Simulation summary

Task: estimate the HSE06 result for the N_O-C_O complex in baddeleyite (ZrO₂) (charge 0, spin 1/2, on the O site with 4 Zr at a mean 2.21 Å and the O site with 3 Zr at a mean 2.09 Å, about C1 symmetry, nucleus: Zr with 6 O at 2.08 to 2.21 Å and 1 C at 2.46 Å, 3.04 Å from the atom with the most spin) (remark: this charge is never the stable one; the isotropic part lacks core polarization).
Answer: Zr-91 spin-dipolar hyperfine constant A_dip (A∥ = A_iso + 2A_dip) -10.3 MHz